At the r2SCAN meta-GGA level, an O atom (bonded to 2 In and 2 Ga; 2.74 Å from the defect) at an O vacancy (charge +2; the missing O was bonded to 1 In and 2 Ga; nearest metals Ga at 1.9 Å, Ga at 2.3 Å, In at 2.5 Å, In at 3.0 Å and Ga at 3.2 Å) in amorphous oxide with a metal composition of In:Ga:Zn = 2:3:1 (remark: not checked against measurements; a learned potential made the glass; without the cell's charged background, about 0.2 eV higher per unit of positive charge; with the core hole its sign may differ) shows an initial-state O 1s binding-energy shift (relative to its element's mean in the defect-free film) of 0.40 eV and an initial-state O 1s binding-energy shift (relative to the same atom without the defect) of 0.32 eV.
At the r2SCAN on r2SCAN+rVV10 geometries level, a C atom (bonded to 3 H and C; C-C 1.51 Å; one of 3 alike) of intact adsorbed Hf(OEt)4 on bare Mo(110) slab (surface concentration Γ = 0.65 nm⁻²) shows a Bader charge of C (ground state) of 0.01 e and a range of the initial-state C 1s shifts over the like atoms (highest less lowest) of 0.22 eV.
At the harmonic transition-state theory on rev-vdW-DF2 level, the reaction Ta(CH3)NCl2* + H* → TaNCl2* + CH4* on N-terminated ε-TaN(10-11) (remark: this method missed its lab check on barriers) shows a log10 of the forward rate constant in s⁻¹ (200 °C, per site at unit coverages) of -4.7, a log10 of the forward rate constant in s⁻¹ (300 °C, per site at unit coverages) of -1.6, a log10 of the forward rate constant in s⁻¹ (400 °C, per site at unit coverages) of 0.5 and a log10 of the backward rate constant in s⁻¹ (300 °C, per site at unit coverages) of 1.2.
At the RPBE level, a single Ti adatom on Cu(110) under 1.5% of biaxial tension (remark: the same calculation in r2SCAN+rVV10 missed its lab check on metal adatoms; the adatom is metastable, as it's lower once it enters or rearranges the surface) shows an adsorption energy from the free atom (negative if bound) of -3.628 eV.
According to TASK on r2SCAN geometries, V-doped Ge (Fd-3m, 3.12 at.% substitutional V, 1.4×10²¹ cm⁻³) (regularly spaced neutral dopants, constrained to the pristine r2SCAN cell, no SO coupling, CBM assigned to the L point) (remark: the same calculation in HSE06 missed its lab check) has a rise of the absorption edge (undoped host with as many holes in jellium) of 0.968 eV, an optical effective mass (undoped host with as many holes in jellium) of 0.299 m_e and a unscreened plasma energy (undoped host with as many holes in jellium) of 2.51 eV.
At the HISS level, an O-vacancy–2H complex near the interface of an Al₂O₃ overlayer on GaN(0001) (4.8 Å into amorphous Al₂O₃ from interface 1 (Ga face, (0001), of GaN)) (remark: one site in one model; one charge is only metastable; the passivant doesn't stay bonded at the defect; the same calculation in HSE06 missed its lab check) shows a transition level above valence band of GaN (+3/+2) of -0.55 eV.
At the DD-r2SCAN level, an yttrium-on-zirconium substitution adjacent to a titanium-on-zirconium substitution in monoclinic zirconia (lowest formation energy configuration for each q) (remark: not checked against measurements) shows a relaxation volume (charge -1, Fermi level at the valence band top) of 3.3 Å³, a relaxation volume (charge -1, Fermi level at the conduction band bottom) of 3.0 Å³, a slope of the formation energy with tensile biaxial strain in the (001) plane (charge -1, Fermi level at the valence band top) of -7 meV/% and a slope of the formation energy with tensile strain under uniaxial stress along [100] (charge -1, Fermi level at the valence band top) of -52 meV/%.
According to r2SCAN ΔSCF on r2SCAN+rVV10 geometries, an O atom (in Cl2OW; bonded to W) of reacted WOCl4 (split into Cl2OW (on Al and O) and 2 × Cl (on Al)) on bare α-Al₂O₃ (0001) substrate (surface concentration Γ = 0.73 nm⁻²) (remark: its lab check passed, but had no case like this; other products may be lower) has an initial-state part of the O 1s shift (relative to the substrate's own line) of 2.29 eV.
According to rev-vdW-DF2, the band of the C-H stretch of CH3 bonded to C (mixed with the antisymmetric C-H stretch of CH2 bonded to C and Zn; one mode per cell) at the reacting site after the step Hf-O-H* + ZnEt2 → Hf-O-ZnEt* + C2H6 (earlier: HfCl4 binds at O-H and loses Cl as HCl, then H2O replaces the grafted group's Cl with OH, releasing HCl (three times)) on alpha-cristobalite SiO₂ (101) surface carrying 4.9 × 10¹⁴ single silanols/cm² (lateral cell size 1.6 nm²) (remark: the product may have lower forms) has a mean length of the stretching bonds of 1.103 Å.
According to r2SCAN with HSE06 band edges, a rhenium-on-gallium substitution in 3C-gallium phosphide has a zero phonon line (hole capture at charge -1) of 1.73 eV, a relaxation energy (hole capture at charge -1) of 0.17 eV, a mean phonon energy (hole capture at charge -1) of 31 meV, a lower bound on the Huang Rhys factor (hole capture at charge -1) of 5.3, a classical barrier to nonradiative capture (hole capture at charge -1) of 3.69 eV and an emission width at 300 K (hole capture at charge -1) of 0.23 eV.
At the r2SCAN meta-GGA level, a ruthenium-on-titanium substitution in rhombohedral barium titanate (space group R3m, rhombohedral) (remark: the spin is unsure) shows a unpaired electrons (charge -2) of 0.0, a local moment on the Ru atom (charge +3, in its PAW sphere) of 0.66 μB, a local moment on the Ru atom (charge +2, in its PAW sphere) of 1.29 μB, a local moment on the Ru atom (charge +1, in its PAW sphere) of 1.95 μB, a local moment on the Ru atom (charge 0, in its PAW sphere) of 1.42 μB and a local moment on the Ru atom (charge -1, in its PAW sphere) of 0.80 μB.
At the ωB97M-V/SMD//B3LYP-D4 level, the aqueous cleavage of the Ti-O bond of Ti(OH)3-OTi(OH)3 (a cluster model of TiO2) by HF (6 further explicit waters, etchant at 1 mol/L, a path on which the metal first binds the new group) (remark: this method missed its lab check; the metal has fewer neighbors than in many solids, so may react far more easily than its film; the metal may hold too few waters; ωB97M-V's barriers on metals are below measured ones; forms with a further bridge, which can be much lower, were left out) shows a gas-phase electronic part of the Gibbs energy barrier at 25 °C of 113.8 kJ/mol, a continuum solvation part of the Gibbs energy barrier at 25 °C of -84.9 kJ/mol, a zero-point part of the Gibbs energy barrier at 25 °C of 6.3 kJ/mol, a thermal enthalpy part of the Gibbs energy barrier at 25 °C of -2.7 kJ/mol and an entropic (-TΔS) part of the Gibbs energy barrier at 25 °C of 6.1 kJ/mol.